First-principles data

r2SCAN+U run on Ba2PuTaO6 (C2/m) finished: electric field gradient V_zz at Ba = -4.65 ×10²¹ V/m², (V_xx − V_yy)/V_zz at the Ba site = 0.73, abs(C_Q) for Ba = 26.5 MHz, max. NQR freq. (Ba) = 14.4 MHz, electric field gradient V_zz at Ta = 1.79 ×10²¹ V/m², (V_xx − V_yy)/V_zz at the Ta site = 0.46
r2SCAN+rVV10 run on MnUTe3 (Cmcm) finished: electric field gradient V_zz at Mn = -2.68 ×10²¹ V/m², (V_xx − V_yy)/V_zz at the Mn site = 0.14, abs(C_Q) for Mn = 21.4 MHz, max. NQR freq. (Mn) = 6.40 MHz